* spinel CdAl2O4 in Fd-3m, wavelength: 213, thickness: 1000, diameter: 30, bias: 2, gap: HSE06, bands: semilocal, hole mobility: 2: a device simulation on DFT inputs (remark: with an input set by hand) mobility μp of holes in the photodiode material 2.0 cm²/(V s)
* BeZnO2 in P41212, wavelength: 193, thickness: 1200, diameter: 40, bias: 3, gap: HSE06, bands: semilocal, electron mobility: 186: AMSET (on r2SCAN's bands) (remark: with an input set by hand) mobility μp of holes in the photodiode material 10.6 cm²/(V s)